First-principles data

r²SCAN predicts that Sn$_2$Ag$_2$Ba (space group No. 12) has an occupation n_5p per Sn atom of 3.3 and a centroid of the occupied Sn 5p PDOS (E$_F$ = 0) of -2.24 eV.

r2SCAN+U predicts that ordered Mg$_{0.5}$Zn$_{0.5}$VO$_3$ (space group No. 8) has an occupation n_3d per Zn atom of 9.9, a band center ε_3d − E$_{VBM}$ of occupied Zn states of -5.80 eV, an occupation n_3d per V atom of 3.0, a band center ε_3d − E$_{VBM}$ of occupied V states of -3.78 eV, an occupation n_2p per O atom of 5.1 and a band center ε_2p − E$_{VBM}$ of occupied O states of -4.19 eV.

r²SCAN gives Pd$_7$ScAs$_2$ (space group No. 139) an occupation n_3d per Sc atom of 1.6, a centroid of the occupied Sc 3d PDOS (E$_F$ = 0) of -2.88 eV, an occupation n_4d per Pd atom of 9.2, a centroid of the occupied Pd 4d PDOS (E$_F$ = 0) of -3.35 eV, an occupation n_4s per As atom of 1.6 and a centroid of the occupied As 4s PDOS (E$_F$ = 0) of -12.27 eV.

r²SCAN gives Sc$_{10}$Ge$_3$Bi$_3$ (space group No. 189) an occupation n_3d per Sc atom of 1.9, a centroid of the occupied Sc 3d PDOS (E$_F$ = 0) of -1.65 eV, an occupation n_4s per Ge atom of 1.5, a centroid of the occupied Ge 4s PDOS (E$_F$ = 0) of -8.70 eV, an occupation n_4p per Ge atom of 3.4 and a centroid of the occupied Ge 4p PDOS (E$_F$ = 0) of -2.48 eV.